First-principles data

Formula, Space group, System, Method, Remark, Net spin moment of the cell [μB], Largest spin moment on one atom [μB]
rhombohedral Ba1 Ni2 O8 V2, "R-3, No. 148", "F_O (site 2 of 2), on 1 of 32 sublattice sites", PBEsol, doubtful, 0.166, 1.334